Calculated properties

We ran PBE on cubic Mo3Ni2P in Fd-3m and found that its formation energy is -0.25 eV/atom. When open-framework Si (Si24) is calculated with modified Tersoff (force field), the total energy with respect to the C2/m structure is 41.93 meV per atom.